First-principles data

| Formula | System | Theory | Remark | Static dielectric tensor component ε<sub>11</sub> = ε<sub>22</sub> at constant strain (3 ∥ c) | ε<sub>33</sub>^S (static) |
|---|---|---|---|---|---|
| Al<sub>0.75</sub>Sc<sub>0.25</sub>N (wurtzite), B content 2.08% of cation sites | fully relaxed, single Al<sub>35</sub>Sc<sub>12</sub>BN<sub>48</sub> SQS | LDA | - | 9.56 | 12.81 |
| ZnO (wurtzite), Be content 50% of cation sites | fully relaxed, single Zn<sub>24</sub>Be<sub>24</sub>O<sub>48</sub> SQS | r2SCAN | not checked against measurements | 9.49 | 9.60 |
| wurtzite GaN with Ca on 8.33% of the cation sites and Zr on 8.33% of the cation sites | (0001) film at -2% biaxial strain, one quasi-random Ga40Ca4Zr4N48 cell | r2SCAN | not checked against measurements | 10.21 | 12.30 |
| wz-ZnO with 2.08% of the O sites vacant and no compensating defects | Zn<sub>48</sub>O<sub>47</sub> cell at its equilibrium lattice parameters | r2SCAN | not checked against measurements | 9.12 | 9.93 |
| ZnO (wurtzite), Be content 33.3% of cation sites | fully relaxed, single Zn<sub>32</sub>Be<sub>16</sub>O<sub>48</sub> SQS | PBEsol | not checked against measurements | 9.55 | 10.26 |
| calcium- and hafnium-codoped wurtzite GaN, with 4.17% and 4.17% of cation sites occupied, respectively | fully relaxed, single Ga<sub>44</sub>Ca<sub>2</sub>Hf<sub>2</sub>N<sub>48</sub> SQS | HSE06 | not checked against measurements | 9.57 | 10.96 |
| magnesium- and silicon-codoped wurtzite Al<sub>0.75</sub>Sc<sub>0.25</sub>N, with 4.17% and 4.17% of cation sites occupied, respectively | fully relaxed, single Al<sub>32</sub>Sc<sub>12</sub>Si<sub>2</sub>Mg<sub>2</sub>N<sub>48</sub> SQS | PBEsol | - | 9.68 | 13.01 |
| magnesium- and titanium-codoped wurtzite AlN, with 8.33% and 8.33% of cation sites occupied, respectively | (0001) film, in-plane biaxial strain -2%, a single quasi-random Al<sub>40</sub>Mg<sub>4</sub>Ti<sub>4</sub>N<sub>48</sub> configuration | r2SCAN | not checked against measurements | 8.29 | 10.33 |
| wurtzite AlN in which Mg replaces 12.5% of the cations and 4.17% of the N sites are left vacant for charge compensation | fully relaxed, single Al<sub>42</sub>Mg<sub>6</sub>N<sub>46</sub> SQS | PBEsol | - | 8.75 | 10.60 |
| Sc-doped wurtzite ZnO with Sc on 4.17% of cation sites and charge-compensating vacancies on 2.08% of cation sites | fully relaxed, single Zn<sub>45</sub>Sc<sub>2</sub>O<sub>48</sub> SQS | LDA | not checked against measurements | 9.23 | 12.61 |
| ZnO (wurtzite), Cd content 33.3% of cation sites | fully relaxed, single Zn<sub>32</sub>Cd<sub>16</sub>O<sub>48</sub> SQS | r2SCAN | not checked against measurements | 10.08 | 10.98 |
| calcium- and hafnium-codoped wurtzite Al<sub>0.75</sub>Sc<sub>0.25</sub>N, with 2.08% and 2.08% of cation sites occupied, respectively | fully relaxed, single Al<sub>34</sub>Sc<sub>12</sub>HfCaN<sub>48</sub> SQS | HSE06 | - | 9.10 | 12.22 |
| wz-GaN alloyed with As at an anion fraction of 2.08% | Ga<sub>48</sub>N<sub>47</sub>As cell at its equilibrium lattice parameters | r²SCAN+rVV10 | not checked against measurements | 9.77 | 10.83 |
| wurtzite AlN with In on 8.33% of the cation sites | (0001) film at +2% biaxial strain, one quasi-random Al44In4N48 cell | r2SCAN | not checked against measurements | 8.50 | 9.89 |
| wurtzite AlN with Ca on 8.33% of the cation sites and Hf on 8.33% of the cation sites | (0001) film at -1% biaxial strain, one quasi-random Al40Ca4Hf4N48 cell | LDA | not checked against measurements | 8.97 | 11.15 |
| calcium- and zirconium-codoped wurtzite AlN, with 16.7% and 16.7% of cation sites occupied, respectively | (0001) film, in-plane biaxial strain -3%, a single quasi-random Al<sub>32</sub>Ca<sub>8</sub>Zr<sub>8</sub>N<sub>48</sub> configuration | r2SCAN | not checked against measurements | 10.22 | 12.05 |
| magnesium- and tantalum-codoped wurtzite AlN, with 16.7% and 8.33% of cation sites occupied, respectively | (0001) film, in-plane biaxial strain -3%, a single quasi-random Al<sub>36</sub>Mg<sub>8</sub>Ta<sub>4</sub>N<sub>48</sub> configuration | PBEsol | not checked against measurements | 8.75 | 10.26 |
| AlN (wurtzite), B content 16.7% of cation sites | (0001) film, in-plane biaxial strain +3%, a single quasi-random Al<sub>40</sub>B<sub>8</sub>N<sub>48</sub> configuration | PBEsol | not checked against measurements | 10.52 | 11.26 |
| wurtzite Al<sub>0.67</sub>Sc<sub>0.33</sub>N with Zn on 8.33% of the cation sites and O on 8.33% of the anion sites | fully relaxed, single Al<sub>28</sub>Sc<sub>16</sub>Zn<sub>4</sub>N<sub>44</sub>O<sub>4</sub> SQS | PBEsol | - | 10.03 | 17.40 |
| wurtzite GaN in which Be replaces 12.5% of the cations and 4.17% of the N sites are left vacant for charge compensation | fully relaxed, single Ga<sub>42</sub>Be<sub>6</sub>N<sub>46</sub> SQS | HSE06 | not checked against measurements | 8.94 | 9.90 |
| AlN (wurtzite), Sc content 50% of cation sites | (0001) film, in-plane biaxial strain -3%, a single quasi-random Al<sub>24</sub>Sc<sub>24</sub>N<sub>48</sub> configuration | r2SCAN | not checked against measurements | 9.94 | 13.19 |
| GaN (wurtzite), Lu content 8.33% of cation sites | fully relaxed, single Ga<sub>44</sub>Lu<sub>4</sub>N<sub>48</sub> SQS | r²SCAN+rVV10 | not checked against measurements | 9.82 | 11.11 |
| calcium- and silicon-codoped wurtzite Al<sub>0.67</sub>Sc<sub>0.33</sub>N, with 4.17% and 4.17% of cation sites occupied, respectively | fully relaxed, single Al<sub>28</sub>Sc<sub>16</sub>Si<sub>2</sub>Ca<sub>2</sub>N<sub>48</sub> SQS | LDA | - | 10.08 | 13.60 |
| wurtzite Al0.67Sc0.33N with La on 16.7% of the cation sites | (0001) film at +2% biaxial strain, one quasi-random Al24Sc16La8N48 cell | r²SCAN+rVV10 | not checked against measurements | 13.54 | 17.77 |
| zinc- and titanium-codoped wurtzite Al<sub>0.75</sub>Sc<sub>0.25</sub>N, with 8.33% and 8.33% of cation sites occupied, respectively | fully relaxed, single Al<sub>28</sub>Sc<sub>12</sub>Ti<sub>4</sub>Zn<sub>4</sub>N<sub>48</sub> SQS | HSE06 | - | 9.85 | 13.87 |
| Al-doped wurtzite Zn<sub>0.67</sub>Mg<sub>0.33</sub>O with Al on 4.17% of cation sites and charge-compensating vacancies on 2.08% of cation sites | fully relaxed, single Zn<sub>29</sub>Mg<sub>16</sub>Al<sub>2</sub>O<sub>48</sub> SQS | PBEsol | not checked against measurements | 7.92 | 9.20 |
| wurtzite AlN with 25% Y on the cation sublattice, the Y atoms filling neighboring basal planes in turn | Al<sub>36</sub>Y<sub>12</sub>N<sub>48</sub> cell at its equilibrium lattice parameters | LDA | the cell is held, and may deform if free | 10.98 | 10.75 |
| zinc- and silicon-codoped wurtzite AlN, with 8.33% and 8.33% of cation sites occupied, respectively | (0001) film, in-plane biaxial strain -1%, a single quasi-random Al<sub>40</sub>Zn<sub>4</sub>Si<sub>4</sub>N<sub>48</sub> configuration | PBEsol | not checked against measurements | 8.49 | 10.02 |
| wurtzite GaN with In on 8.33% of the cation sites | (0001) film at -1% biaxial strain, one quasi-random Ga44In4N48 cell | LDA | not checked against measurements | 9.74 | 10.91 |
| zinc- and hafnium-codoped wurtzite AlN, with 12.5% and 12.5% of cation sites occupied, respectively | fully relaxed, single Al<sub>36</sub>Zn<sub>6</sub>Hf<sub>6</sub>N<sub>48</sub> SQS | PBEsol | - | 9.61 | 14.05 |
| wurtzite Al0.75Sc0.25N with As on 8.33% of the anion sites | stress-free, one quasi-random Al36Sc12N44As4 cell | r²SCAN+rVV10 | - | 10.40 | 14.62 |
| GaN (wurtzite), Sc content 41.7% of cation sites | (0001) film, in-plane biaxial strain +2%, a single quasi-random Ga<sub>28</sub>Sc<sub>20</sub>N<sub>48</sub> configuration | PBEsol | not checked against measurements | 11.96 | 16.95 |